{"compound": "Cd2CuInSe4(001)", "space_group": "Cm", "method": "r2SCAN+rVV10", "surface energy [J/m2]": 0.5}
{"compound": "α-N4Se4(22-1)", "method": "r2SCAN+rVV10", "surface energy [J/m2]": 0.2}
{"compound": "Ru4Ge3", "space_group": "I-43d", "system": "(100) surface", "method": "r2SCAN meta-GGA", "surface energy [J/m2]": 0.9}
{"compound": "Al2MgO4(100)", "space_group": "Imma", "method": "r2SCAN meta-GGA", "surface energy [J/m2]": 2.0, "experiment": "Al2MgO4 (spinel, Fd-3m): mean surface energy 1.8 J/m² (surface enthalpy, derived indirectly, oxide melt solution calorimetry)"}
{"compound": "Hf15Mg16N32Pb(112)", "space_group": "P-4m2", "method": "r2SCAN meta-GGA", "surface energy [J/m2]": 2.4}
{"compound": "AgCd3GdHg7Se8Te4(2-10)", "space_group": "P1", "method": "r2SCAN meta-GGA", "surface energy [J/m2]": 0.2}
{"compound": "SrMgCl4", "space_group": "I41/a", "system": "(110) surface", "method": "r2SCAN+rVV10", "surface energy [J/m2]": 0.4}
{"compound": "Sr23HgZr4O32", "space_group": "Amm2", "system": "(211) surface", "method": "r2SCAN meta-GGA", "surface energy [J/m2]": 1.0}
{"compound": "Cu3S2Se2V(021)", "space_group": "Cmm2", "method": "r2SCAN meta-GGA", "remark": "may be polar", "surface energy [J/m2]": 0.6}
{"compound": "CoAl2Te4", "space_group": "P-3m1", "system": "(0001) surface", "method": "r2SCAN+rVV10", "surface energy [J/m2]": 0.1}
{"compound": "CuPd2(001)", "space_group": "I4/mmm", "method": "r2SCAN meta-GGA", "surface energy [J/m2]": 1.7}
{"compound": "HfN2Sc(10-14)", "space_group": "R-3m", "method": "r2SCAN meta-GGA", "surface energy [J/m2]": 1.6}
{"compound": "AuCu3-type GdSn3(110)", "method": "r2SCAN meta-GGA", "surface energy [J/m2]": 0.6}
{"compound": "Hf3Zr2N4", "space_group": "C2/m", "system": "(201) surface", "method": "r2SCAN meta-GGA", "surface energy [J/m2]": 1.8}
{"compound": "Nd2Os3Si9Sr(311)", "space_group": "Fmm2", "method": "r2SCAN meta-GGA", "surface energy [J/m2]": 1.4}
{"compound": "Er3NiRhSi4", "space_group": "P-6", "system": "(11-21) surface, no spin", "method": "r2SCAN+rVV10", "surface energy [J/m2]": 1.6}
{"compound": "Cu5PdSe4(101)", "space_group": "P-4", "method": "r2SCAN meta-GGA", "surface energy [J/m2]": 0.5}
{"compound": "SbTe2(01-11)", "space_group": "P-3m1", "method": "r2SCAN+D4", "surface energy [J/m2]": 0.2}
{"compound": "PtRh2Sn(10-11)", "space_group": "R-3m", "method": "r2SCAN meta-GGA", "surface energy [J/m2]": 1.4}
{"compound": "Pd2Se(211)", "space_group": "Pnma", "method": "r2SCAN meta-GGA", "surface energy [J/m2]": 0.6}
{"compound": "Zn3BN3", "space_group": "P63/mmc", "system": "(20-21) surface", "method": "r2SCAN meta-GGA", "remark": "may be polar", "surface energy [J/m2]": 1.2}
{"compound": "KCu5Si3", "space_group": "Cmcm", "system": "(010) surface", "method": "r2SCAN meta-GGA", "surface energy [J/m2]": 0.8}
{"compound": "B19 MoIr", "space_group": "Pmma", "system": "(101) surface", "method": "r2SCAN meta-GGA", "surface energy [J/m2]": 3.2}
{"compound": "LiO3Ta3(211)", "space_group": "Pm-3m", "method": "r2SCAN meta-GGA", "surface energy [J/m2]": 1.2}